Computed values

Compound, Case, Method, Remark, Binding energy (positive if bound) relative to interstitial H 4.3 Å into the amorphous Si4O5N2 (Fermi level at the VBM of Si) [eV], Binding energy (positive if bound) relative to interstitial H 4.3 Å into the amorphous Si4O5N2 (Fermi level at mid-gap of Si) [eV], Binding energy (positive if bound) relative to interstitial H 4.3 Å into the amorphous Si4O5N2 (Fermi level at the CBM of Si) [eV]
O vacancy with added H near the Si₄O₅N₂/Si(001) interface, "d_int = 0.6 Å (in a-Si₄O₅N₂, from interface #1)", r2SCAN, one site in one model; not checked against measurements, 1.83, 2.09, 2.09